DFT results

2H-WS2 (P63/mmc) with I on 6.25% of the S sites (2.3×10²¹ cm⁻³), bulk layered crystal, periodic array of neutral dopants, at the undoped r2SCAN+rVV10 lattice, no spin-orbit coupling; r²SCAN on r²SCAN+rVV10 geometries (remark: the same calculation in HSE06 missed its lab check); theoretical bandgap shift upon doping, measured between the host-like band edges: -0.261 eV
ZnO (P63mc) at a doping level of 1.2×10²¹ cm⁻³ (2.78% substitution of Zn by Ce), neutral dopants repeated periodically, r2SCAN lattice constants of the undoped host, site symmetry m (Cs), SOC neglected; LAK on r²SCAN geometries (remark: the same calculation in HSE06 missed its lab check; another form is close in energy, and other methods may prefer it); theoretical bandgap shift upon doping, measured between the host-like band edges: 0.066 eV
InGaZnO4 (R3m) with Br on 2.78% of the O sites (1.4×10²¹ cm⁻³), crystal with Ga and Zn in separate layers, periodic array of neutral dopants, site beside 1 Ga and 3 Zn, at the undoped r2SCAN lattice, site symmetry m, no spin-orbit coupling; LAK on r²SCAN geometries (remark: the same calculation in HSE06 missed its lab check); theoretical bandgap shift upon doping, measured between the host-like band edges: 0.179 eV
Nb-doped rutile GeO2 (P42/mnm) with 6.25% of the Ge sites substituted (2.2×10²¹ cm⁻³), neutral dopants in a periodic supercell, undoped r2SCAN lattice parameters, without SOC; r2SCAN meta-GGA (remark: not checked against measurements; other states lie between the host-like edges); theoretical bandgap shift upon doping, measured between the host-like band edges: 0.333 eV